Compound	Functional	Result
gallium replacing silicon at site 1 (surrounded by 1 Ge and 3 Si) in atomic layer 1 of sample 3 of an amorphous Ti$_{0.33}$(Si,Ge)0.67 contact on Si$_{0.5}$Ge$_{0.5}$	r²SCAN (VASP, relaxed)	segregation energy relative to the bulk -0.26 eV; electron injection barrier shift 0.354 eV; dopant-induced volume change ΔV 0.920 Å^3
P for Si in plane 2 (site 2, with 1 Ti and 4 Si as neighbours) at a contact of amorphous Ti0.50Si0.50 on Si, sample 26	r²SCAN (VASP, unrelaxed, k points: 4)	segregation energy relative to the bulk -0.32 eV; electron injection barrier shift -0.140 eV
phosphorus replacing silicon at site 1 (surrounded by 2 Ge and 2 Si) in atomic layer 2 of sample 1 of an amorphous Ti$_{0.62}$(Si,Ge)0.38 contact on Si$_{0.5}$Ge$_{0.5}$	HSE06+SOC	segregation energy relative to the bulk -0.7 eV; electron injection barrier shift -0.281 eV
silicon contacted by amorphous Ti$_{0.50}$Si$_{0.50}$ (sample 20) with B in place of Si at site 2 of plane 5 (4 neighboring Si atoms)	r²SCAN (VASP, relaxed, k points: 4)	segregation energy relative to the bulk -0.24 eV; electron injection barrier shift 1.079 eV; dopant-induced volume change ΔV -11.4 Å^3
silicon contacted by amorphous Ti$_{0.33}$Si$_{0.67}$ (sample 3) with As in place of Si at site 1 of plane 3 (4 neighboring Si atoms)	HSE06+SOC	segregation energy relative to the bulk -0.62 eV; electron injection barrier shift -0.780 eV
sample 2 of the As-doped amorphous Ti$_{0.50}$(Si,Ge)0.50 contact on Si$_{0.5}$Ge$_{0.5}$ (dopant replacing Si at film site 3, next to 7 Ti and 2 Si)	r²SCAN (VASP, unrelaxed, k points: 4)	segregation energy relative to the bulk -0.82 eV; electron injection barrier shift -0.025 eV